Computed values

L12 Al3Sc Σ5 (210)[001] symmetric tilt boundary with Mn replacing Al, 0.89 solute atoms/nm² by r2SCAN meta-GGA -> closest Mn-Al approach 2.47 Å, closest Mn-Sc approach 3.07 Å, expansion normal to the boundary relative to the clean boundary -0.05 Å, moment on the Mn solute atom 3.30 μ_B
symmetric Σ5 [001] tilt grain boundary on the (310) plane of CsCl-type NiAl containing Mn in place of Ni, 1.29 solute atoms/nm² by r2SCAN meta-GGA -> closest Mn-Al approach 2.60 Å, closest Mn-Ni approach 2.79 Å, expansion normal to the boundary relative to the clean boundary 0.06 Å, moment on the Mn solute atom 3.42 μ_B
Mn substituting for Al at the Σ5 (310)[001] symmetric tilt grain boundary in CsCl-type RuAl, 1.18 solute atoms per nm² by r2SCAN meta-GGA -> closest Mn-Al approach 2.52 Å, closest Mn-Ru approach 2.55 Å, net atomic charge of the Mn solute from Bader analysis 0.51 e, expansion normal to the boundary relative to the clean boundary 0.00 Å, moment on the Mn solute atom 3.67 μ_B